Computed values

threefold-coordinated N adjacent to Nb in 2 nm HfO2 on 1.6 nm SiO2 by VASP (PBEsol, Makov-Payne) => log10 of the threshold drift in mV -0.676, log10 of the gate leakage in A/cm² -3.81, log10 of the telegraph noise in µV 1.81